(010) orthorhombic BaMgS2 surface in Pmmn, film thickness 12.5 Å / mBEEF / EA 2.2 eV
KCuO2 in Cmcm, (100) surface, 8.9 Å film / r2SCAN meta-GGA / EA 3.0 eV
BiSbTe2Se, 2D sheet / DFT (PBEsol) / EA 4.6 eV
(10-10) trigonal Ba2MgF6 surface in P-3m1, film thickness 14.9 Å / HSE12+SOC / EA 0.5 eV
(001) monoclinic calcium metagermanate surface in C2/c, film thickness 10.7 Å / r2SCAN meta-GGA / EA 2.5 eV
(11-20) rhombohedral cesium hexafluorobromate surface in R-3m, film thickness 5.8 Å / DFT (PBEsol) / EA 4.2 eV
(010) orthorhombic MgHgS2 surface in Pmc2_1, film thickness 14.0 Å / v2-sregTM / EA 4.6 eV
Mg2C3 in Pnnm, (001) surface, 7.4 Å film / HSE06 hybrid DFT / EA 2.3 eV
monoclinic Hf4ZrS8Te2 in C2/m, 2D sheet, 1 ML / vdW-DF2 / EA 5.1 eV
orthorhombic WSTe in Imm2, 2D sheet, 1 ML / rVV10 / EA 3.9 eV
(010) monoclinic Al5NAs4 surface in Cm, film thickness 5.8 Å / r²SCAN+D4 / EA 4.7 eV
(110) cubic Cs2KRhCl6 surface in Fm-3m, film thickness 14.9 Å / HSE06 hybrid DFT / EA 3.5 eV
orthorhombic LuScS2Br2 in Pmm2, 2D sheet, 1 ML / rVV10 (remark: doubtful) / EA 4.6 eV
In2GaAs2Sb in I-4m2, (100) surface, 4.3 Å film / vdW-DF2 / EA 4.4 eV
(100) orthorhombic copper germanium selenide surface in Cmc2_1, film thickness 11.7 Å / HSEsol / EA 4.1 eV
(110) monoclinic BTO surface in C2/c, film thickness 15.1 Å / r²SCAN+D3(BJ)-ATM / EA 1.8 eV; vs measured: BaTiO3 (phase not stated): electron affinity 3.82 eV (conduction band minimum relative to vacuum)
(010) monoclinic InGa4AlSb6 surface in Cm, film thickness 6.5 Å / HSE06 hybrid DFT / EA 4.2 eV
chalcopyrite AgInSe2 in I-42d, (110) surface, 4.3 Å film / DFT-LDA / EA 4.3 eV
(100) tetragonal NaBaAgSnSe4 surface in I-4, film thickness 7.4 Å / N12-SX / EA 3.2 eV
(110) orthorhombic BeZnS2 surface in Pmn2_1, film thickness 9.7 Å / HSE12s / EA 3.2 eV
(010) monoclinic Ga3AlSeTe5 surface in Cm, film thickness 6.2 Å / r²SCAN+rVV10 / EA 4.2 eV
Sc2InN3 in C2/c, (010) surface, 4.8 Å film / HISS / EA 3.8 eV
(010) monoclinic InGaTe3 surface in Cc, film thickness 12.8 Å / r2SCAN meta-GGA / EA 4.2 eV
Zr4SnSe10, sheet / optPBE-vdW / EA 5.5 eV